{"formula": "one N atom replacing one O atom in amorphous In-Ga-Zn oxide (In:Ga:Zn atomic ratio 1:4:1)", "case": "charge 0, with N bonded to Zn at 1.96 Å, Ga at 1.99 Å, In at 2.40 Å", "xc": "DFT-r2SCAN", "remark": "a learned potential made the glass", "net charge on that N (Bader partitioning) [e]": -1.11}
{"formula": "N on O's site in amorphous In-Ga-Zn oxide (In:Ga:Zn = 5:1:6)", "case": "charge 0, with N bonded to Ga at 1.89 Å, In at 2.10 Å, In at 2.19 Å", "xc": "DFT-r2SCAN", "remark": "a learned potential made the glass", "net charge on that N (Bader partitioning) [e]": -1.15}
{"formula": "one N atom replacing one O atom in amorphous In-Ga-Zn oxide (In:Ga:Zn atomic ratio 1:1:4)", "case": "charge q = 0, N bound to two Ga atoms at 1.90 and 1.91 Å and one Zn atom at 1.92 Å", "xc": "DFT-r2SCAN", "remark": "a learned potential made the glass", "net charge on that N (Bader partitioning) [e]": -1.16}
{"formula": "substitutional N at the O site in amorphous InGaZnO4 quenched at 3 K/ps", "case": "charge 0, with N bonded to Ga at 1.92 Å, Zn at 2.01 Å, In at 2.14 Å", "xc": "DFT-r2SCAN", "remark": "a learned potential made the glass", "net charge on that N (Bader partitioning) [e]": -1.16}